First-principles data

| crystal | space group | case | expt. | method | remark | result |
|---|---|---|---|---|---|---|
| SrPbO2 | Pmc21, #26 | - | - | DFT-LDA | doubtful | orientationally averaged effective hole mass (harmonic average) 0.381 m_0 |
| PdPtS4 | P2/m, #10 | - | - | SCAN+rVV10 | - | V/N 18.4 A^3/atom |
| Sc2PbSnO6 | R-3, #148 | - | - | BLYP | - | calculated band gap 2.60 eV |
| LaFBr2 | P63/mmc, #194 | +0.75% strain applied along the [11-20] axis | - | r²SCAN+rVV10 | - | V/N 26.8 A^3/atom |
| GaB3AsBi3 | Cm | - | - | HSE | - | calculated band gap 0.44 eV |
| CsNa2Bi | Fm-3m | - | - | SCAN | - | heat of formation -0.41 eV/atom |
| CaN2Cl2 | C2/m, #12 | (001)-plane biaxial strain: +0.8% | - | HSE06+D3 | - | calculated direct gap Eg,dir 7.309 eV; strain energy per atom 0.199 meV per atom; half-trace of the in-plane stress tensor (compression negative) 0.295 GPa |
| Si | Ia-3 | - | bulk modulus = 117 GPa (Si-III (bc8), pressure derivative fixed at 5, compression) | PET-OMAD-S (machine-learned potential) | - | bulk elastic modulus 85 GPa |